We ran HISS on an O vacancy with added F near the interface of amorphous Al2O3 on amorphous SiO2 (0.5 Å into the amorphous SiO2 from interface 1) (remark: one site in one model; includes a wider rearrangement of the stack; the same calculation in HSE06 missed its lab check) and found that its transition level above valence band of amorphous Al2O3 (+1/-1) is 5.04 eV.